- BiSnPS6 (R3), +3% equibiaxial strain in (0001), other strain components zero: rev-vdW-DF2 energy relative to the unstrained cell 15.19 meV/atom, mean in-plane stress, positive in tension 3.554 GPa
- ordered Zr0.5Ti0.5WC2 (C2/m), +2.4% equibiaxial strain in (001), other strain components zero: PET-OMAD-S (machine-learned potential) energy relative to the unstrained cell 25.53 meV/atom, mean in-plane stress, positive in tension 15.08 GPa